| compound | space group | case | functional | magnetization M [μB per atom] |
|---|---|---|---|---|
| Ta2MoO6 | C2/m | - | GGA-PBEsol | 0.27 |
| PtVS2Se2 | C2/m | 2D sheet, 1-layer | r²SCAN+D3(BJ) | 0.18 |